DFT-PBEsol predicts that bismuth oxysulfide (I4/mmm, #139) has a cell parameter a of 3.823 Å, a c of 11.92 Å, a calculated density of 9.186 g/cm^3, a nearest-neighbor distance averaged over all atoms of 2.482 Å and a minimum distance between any two atoms of 2.304 Å.

DFT-PBE gives RuRh (11-20) (R-3m, #166) (4.0-Å-thick slab) a surface energy of 2.7 J/m^2.

DFT-PBEsol gives TiWTe<sub>8</sub> (P422, #89) a cell volume per atom of 28 Å³ per atom.

HSEsol gives α-cristobalite silicon dioxide (001) (8.9-Å-thick slab) an electron affinity (EA) of 4.1 eV. As measured, SiO2 (amorphous) has an electron affinity of 0.9 eV (300 K, approximate).